First-principles data

FeB2 [P63/mmc], (10-10) surface plane, film thickness 9.6 Å
functional: optPBE-vdW
density of states N(E) averaged over approximately EF ± 0.2 eV: 0.397 states/eV per atom
spin polarization ratio near the Fermi energy: -11.08 %
maximum spin magnetic moment on a single atom: 0.728 μB

SrNiCuSi [P-6m2]
functional: GAM
density of states N(E) averaged over approximately EF ± 0.2 eV: 0.493 states/eV per atom

La2Zr3Zn2 [R3m]
functional: GGA-PBEsol
density of states N(E) averaged over approximately EF ± 0.2 eV: 0.793 states/eV per atom
isotropic shear modulus μ (Hill approximation): 30.18 GPa
VRH Young's modulus: 78.62 GPa
elastic tensor component C11: 128.1 GPa
elastic tensor component C12: 57.77 GPa
elastic tensor component C13: 33.21 GPa

In [P4132], (001) surface, 4.0 Å film
functional: WC
density of states N(E) averaged over approximately EF ± 0.2 eV: 0.425 states/eV per atom

CrWCN [P3m1], (11-20) surface plane, film thickness 8.4 Å
functional: optB86b-vdW
density of states N(E) averaged over approximately EF ± 0.2 eV: 0.399 states/eV per atom

MnFe4Ni [Amm2], (0 1 0) surface plane, film thickness 5.7 Å
functional: r²SCAN
density of states N(E) averaged over approximately EF ± 0.2 eV: 0.766 states/eV per atom
spin polarization ratio near the Fermi energy: -53.72 %
maximum spin magnetic moment on a single atom: 4.143 μB

ZrRhGa [P-62m], (10-10) surface, 12.5 Å film
functional: HSE12s
density of states N(E) averaged over approximately EF ± 0.2 eV: 0.505 states/eV per atom

TaPt8 [I4/mmm], (110) surface, 17.7 Å film
functional: r²SCAN+SOC
density of states N(E) averaged over approximately EF ± 0.2 eV: 0.903 states/eV per atom

Ti4C2PSe [P-6m2], (11-20) surface plane, film thickness 4.8 Å
functional: SOGGA
density of states N(E) averaged over approximately EF ± 0.2 eV: 0.650 states/eV per atom

Ti [P6/mmm], (10-11) surface plane, film thickness 11.4 Å
functional: SG4
density of states N(E) averaged over approximately EF ± 0.2 eV: 1.458 states/eV per atom

ThOsSi3 [I4mm], (100) surface, 6.3 Å film
functional: GGA-PBEsol
density of states N(E) averaged over approximately EF ± 0.2 eV: 0.403 states/eV per atom

CuAl5 [P4/mmm], (101) surface, 8.2 Å film
functional: LDA
density of states N(E) averaged over approximately EF ± 0.2 eV: 0.363 states/eV per atom

PtAu3 [R-3m], (11-20) surface plane, film thickness 7.1 Å
functional: r²SCAN
remark: doubtful
density of states N(E) averaged over approximately EF ± 0.2 eV: 0.460 states/eV per atom

Ti4CoAl3 [Cm]
functional: rev-vdW-DF2
density of states N(E) averaged over approximately EF ± 0.2 eV: 0.991 states/eV per atom

HfIr2Zn [Fm-3m], (1 1 0) surface plane, film thickness 11.0 Å
functional: r²SCAN
remark: doubtful
density of states N(E) averaged over approximately EF ± 0.2 eV: 0.468 states/eV per atom

NbPtSi [Pnma], (0 1 0) surface plane, film thickness 5.7 Å
functional: LDA
density of states N(E) averaged over approximately EF ± 0.2 eV: 0.845 states/eV per atom

Hf2RuAu6 [C2/m]
functional: HSE12s
density of states N(E) averaged over approximately EF ± 0.2 eV: 0.293 states/eV per atom

BaMg, thin film exposing the (101) face, ca. 12 Å thick, outermost barium exchanged for lanthanum
functional: HSEsol+SOC
density of states N(E) averaged over approximately EF ± 0.2 eV: 0.892 states/eV per atom

CrNi2 [I4/mmm]
functional: r²SCAN
density of states N(E) averaged over approximately EF ± 0.2 eV: 1.089 states/eV per atom
⟨vF⟩: 2.997 10⁵ m/s

Fe2Pd8Sb [C2/m], (0 0 1) surface plane, film thickness 11.8 Å
functional: HSE
density of states N(E) averaged over approximately EF ± 0.2 eV: 0.281 states/eV per atom
spin polarization ratio near the Fermi energy: -6.35 %
maximum spin magnetic moment on a single atom: 3.648 μB

BaPdSbO6 [P312], (11-20) surface plane, film thickness 7.9 Å
functional: r²SCAN
density of states N(E) averaged over approximately EF ± 0.2 eV: 0.515 states/eV per atom

TiCo2Al [Imm2], (1 0 0) surface plane, film thickness 9.2 Å
functional: LDA
remark: doubtful: a missing or small moment may come from starting with too little spin, or none
density of states N(E) averaged over approximately EF ± 0.2 eV: 0.977 states/eV per atom

HfPd4Au4 [I4/mmm], (0 0 1) surface plane, film thickness 3.9 Å
functional: BEEF-vdW
remark: doubtful
density of states N(E) averaged over approximately EF ± 0.2 eV: 0.286 states/eV per atom

Pt2AuSn4 [R-3m], (0001) surface, 9.2 Å film
functional: r²SCAN+rVV10+SOC
density of states N(E) averaged over approximately EF ± 0.2 eV: 0.593 states/eV per atom